PBEsol run on rubidium cadmium tin telluride (Rb2CdSnTe4) (I-42m, No. 121) finished: C13 = 8.43 GPa, C33 = 44.45 GPa, C44 = 7.41 GPa, ν_VRH = 0.273, longitudinal sound velocity vl (polycrystalline) = 2.378 km s⁻¹, polycrystalline transverse sound velocity = 1.329 km s⁻¹
r2SCAN+D3(BJ) run on beta-V2O5, +1% uniaxial deformation along [010] finished: maximum distance from O to its first-shell neighbors = 1.885 angstrom, mean transverse strain ε_trans = -0.479 %